Computed values

crystal	space group	functional	remark	result
TiAl3-type Pd3In	I4/mmm	r²SCAN+SOC	-	volume 16.0 Å³ per atom
barium platinum silicide (BaPt3Si2)	P6/mmm, hexagonal	GGA-PBEsol	without LO-TO splitting	highest zone-center phonon 355 cm⁻¹
Ga5P2AsSb2	R3m, rhombohedral	r²SCAN	without LO-TO splitting	highest zone-center phonon 358 cm⁻¹
CdIn2GeO6	R-3, rhombohedral	r²SCAN	-	electron effective mass 0.20 electron masses